Simulation summary

Li4CrTaO6 (space group C2, #5) / r²SCAN+U / largest spin moment within a sphere: 2.42 μB
ZrFeNiAl (space group F-43m, #216) / DFT (r2SCAN) / largest spin moment within a sphere: 1.74 μB
Ni4Ir3 (space group I4/mmm) / DFT (r2SCAN) / largest spin moment within a sphere: 0.87 μB
FrCoCl3 (space group P63/mmc) / r²SCAN+U+rVV10 / largest spin moment within a sphere: 2.67 μB / mean spin splitting in the top 1 eV of filled states: 0.007 eV / mean spin splitting in the bottom 1 eV of empty states: 0.003 eV / best other order less best altermagnet: -0.1 meV per magnetic atom
Gd2GeO5 (space group P21/c, #14) / DFT (r2SCAN) / largest spin moment within a sphere: 6.86 μB / best other order less best altermagnet: -0.2 meV per magnetic atom
zircon-type PaSiO4 / DFT (r2SCAN) / largest spin moment within a sphere: 0.82 μB
CaCo3Rh3As4 (space group P-6m2, #187) / DFT (r2SCAN) / largest spin moment within a sphere: 1.48 μB
MgMn2Br6 (space group C2/m) / r²SCAN+U+rVV10 / largest spin moment within a sphere: 4.56 μB
LuRuO4 (space group P21/c, #14) / DFT (r2SCAN) / largest spin moment within a sphere: 1.36 μB / best other order less best altermagnet: -1.8 meV per magnetic atom
FeN2F2 (space group C2/m, #12) / r²SCAN+rVV10 / largest spin moment within a sphere: 3.44 μB
YCrTeO6 (space group P-31c, #163) / r²SCAN+U / largest spin moment within a sphere: 2.42 μB
TlCrI4 (space group C2/c, #15) / r²SCAN+U+rVV10 / largest spin moment within a sphere: 3.18 μB